We ran GGA-PBEsol on Pd2CuGa in I4/mmm, #139 and found that its energy of formation is -0.51 eV/atom.
When Na2CuSbSe4 in I-42m, #121 is calculated with HSE06, the energy of formation is -0.57 eV/atom.
We ran r²SCAN on Co17P8 in Fm-3m, #225 and found that its energy of formation is -0.37 eV/atom.
We ran r²SCAN on AlBO3 in C2/c, #15 and found that its energy of formation is -2.88 eV/atom.
When ordered PdAlGe0.5Si0.5 in Pnma, #62 is calculated with r²SCAN, the energy of formation is -0.47 eV/atom.
When BaCdTe2 in P2_1/c, #14 is calculated with HSE06, the energy of formation is -1.26 eV/atom.
When NbVO4 in I4_1md, #109 is calculated with r²SCAN+U+rVV10, the energy of formation is -2.82 eV/atom.
We ran r²SCAN on Sc2TiB5 in Cmcm, #63 and found that its energy of formation is -0.88 eV/atom.
When K2Au in Fm-3m, #225 is calculated with r²SCAN, the energy of formation is -0.20 eV/atom.
When CuBe3AlO5 in R3m, #160 is calculated with r²SCAN+U, the energy of formation is -2.78 eV/atom.
When Ni3GaTeSe in P6_3mc, #186 is calculated with r²SCAN, the energy of formation is -0.30 eV/atom.
When BaCoN in Pnma, #62 is calculated with r²SCAN, the energy of formation is -0.52 eV/atom.
We ran r²SCAN on PbTbF5 in P3m1, #156 and found that its energy of formation is -3.59 eV/atom.
When Te2O5 in P2_1, #4 is calculated with HSE06+D3, the energy of formation is -0.93 eV/atom.
When ordered K0.25Na0.75Si2 in P6/mmm, #191 is calculated with r²SCAN, the energy of formation is 0.09 eV/atom.
We ran r²SCAN on Y5SiS4 in I4/m and found that its energy of formation is -2.05 eV/atom.
We ran r²SCAN on K4CdGa12Sb6P4 in I-43m, #217 and found that its energy of formation is -0.39 eV/atom.
When Os3Al2Ge3 in P-4n2, #118 is calculated with r²SCAN, the energy of formation is -0.23 eV/atom.
We ran r²SCAN on BaY4Ga2Te4 in P63/mmc and found that its energy of formation is -1.43 eV/atom.
When InS in R3m is calculated with r²SCAN+rVV10, the energy of formation is -0.69 eV/atom. Measurements on InS (Pnnm) find a formation enthalpy of -140.6 kJ/mol (298 K).
We ran HSE06 on ZnGa2GeP4 in I-42m, #121 and found that its energy of formation is -0.40 eV/atom.
When Sc5GeSe5 in C2/m, #12 is calculated with r²SCAN, the energy of formation is -1.79 eV/atom.
When Pr2Dy2Bi2O8BrCl in P4mm is calculated with r²SCAN, the energy of formation is -2.86 eV/atom.
We ran r²SCAN on Li4Cu2TaVS8 in P-4m2, #115 and found that its energy of formation is -1.11 eV/atom.
When Pt3SeS2 in P4_2/mmc, #131 is calculated with r²SCAN, the energy of formation is -0.48 eV/atom.
We ran r²SCAN+U on V6O13 in C2/m and found that its energy of formation is -2.40 eV/atom. Measurements on it find a formation enthalpy of -1062 kcal/mol (298 K).
When TiOs7B16 in P-6m2 (no spin) is calculated with r²SCAN, the energy of formation is -0.30 eV/atom.
We ran r²SCAN+U on TiGeVO6 in P-42_1m, #113 and found that its energy of formation is -2.54 eV/atom.
When BeMo3O7 in P6_3, #173 is calculated with r²SCANh, the energy of formation is -2.16 eV/atom.
When Ga2AlO4 in R3m, #160 is calculated with r²SCAN, the energy of formation is -2.37 eV/atom.
We ran rev-vdW-DF2 on ordered Sn0.5Ge0.5Sb0.5P0.5 in P4mm, #99 and found that its energy of formation is 0.04 eV/atom.
When Fe2Pt2O7 in P-1, #2 is calculated with r²SCAN+U, the energy of formation is -1.09 eV/atom.